The reaction Mo(CO)3(cht·H)* + H2 → Mo(CO)2(cht·H)(H2)* + CO on amorphous SiO2 with 4.1 OH per nm², carrying the product of O-H* + Mo(cht)(CO)3 → O-Mo(CO)3(cht·H)* (1.45 nm² cell, gas at 10 Pa) was studied in transition-state theory on rev-vdW-DF2//r2SCAN+rVV10 (remark: not checked against measurements; from a constrained structure, not a true saddle; one patch of a glass that a learned potential made; the slab has a lower form; with estimated vibrations), where its log10 of the net rate per site in s⁻¹, ignoring competing reactions (150 °C) equals -12.4, its log10 of the net rate per site in s⁻¹, ignoring competing reactions (250 °C) equals -9.6, its log10 of the net rate per site in s⁻¹, ignoring competing reactions (350 °C) equals -7.7 and its log10 of the net rate per site in s⁻¹, ignoring competing reactions (450 °C) equals -6.3.